tetragonal titanium silicide (Ti8Si) (space group No. 139) was studied in r²SCAN, where its magnetic moment per atom equals 0.00 μB/atom.
LiMo2N3 (space group R-3m) was studied in GGA-PBEsol, where its atomic volume equals 9.4 Å³/atom.
Within HSE06, hexagonal erbium gallium oxide (ErGaO3) (space group No. 185) (remark: 4f levels left out) is found to have a calculated lowest direct bandgap of 4.80 eV.
Within r²SCAN, rhombohedral In3GeO6 (space group No. 148) is found to have a ρph(300 K) along the best-conducting direction (r2SCAN) of 21.66 μΩ-cm, a resistivity anisotropy ρ_max/ρ_min (r2SCAN) of 1.08, a resistivity due to phonon scattering at 77 K, calculated with Ziman's formula of 1.56 μΩ-cm, a phonon-limited (1/ρ)(dρ/dT) at T = 300 K from r2SCAN of 0.462 % per K, a τ_Drude (300 K, r2SCAN) of 17.6 fs and an intraband plasma energy at the r2SCAN level of 3.54 eV.
Within r²SCAN, the (10-11) surface of Na11LiAl4F24 (space group R-3) is found to have a surface energy σ of 0.59 J/m^2.
Within r2SCANh, orthorhombic copper gold scandium sulfide (CuAuSc2S4) (space group No. 26) is found to have an enthalpy of formation of -1.43 eV atom⁻¹.
orthorhombic platinum silicide (Pt5Si3) (space group No. 55) was studied in r²SCAN, where its transport spin polarisation Pt (negative for minority spin) equals 0.00 %, its minimum plasma frequency over all directions equals 3.19 eV, its largest principal plasma frequency equals 4.10 eV, its resistivity scaling figure of merit ρ0 × λ equals 21.2 10⁻¹⁶ Ω m², its ρλ figure of merit along the optimum axis equals 17.8 10⁻¹⁶ Ω m² and its worst-axis ρλ product equals 27.3 10⁻¹⁶ Ω m².
LaCdPO (space group P4/nmm) was studied in r²SCAN, where its density equals 6.21 g/cm3, its formation energy with respect to competing phases equals 8 meV per atom and its crystal binding energy relative to isolated atoms equals 4.79 eV atom⁻¹.
Li2CuSb (space group F-43m) was studied in GGA-PBEsol, where its atomic volume equals 15.2 Å³/atom.
cubic Mn4Co3Ni intermetallic (space group No. 229) was studied in r²SCAN, where its atomic volume equals 11.7 Å³/atom.
Within r2SCAN+rVV10, ZnBeS2 (space group R3m) (temperature: 300) is found to have a κL along c at 300 K (r2SCAN-BTE) of 24.31 W m-1 K-1 and a ΔκL/κL from natural to isotopically pure composition (r2SCAN+vdW, 300 K) of 7.7 %.
Within r2SCAN+rVV10, tetragonal CuGaGe2P4 (space group No. 121) is found to have a shear modulus G of 60 GPa and a Young's modulus of 147 GPa.